Calculated properties

Within PBEsol, a two-dimensional (2D) nanosheet of HfPt₃S₃SeTe₄ is found to have an E_mix (reference: HfPt₃S₃Se₅ and HfPt₃S₃Te₅ sheets of the same type) of 9.125 meV/atom.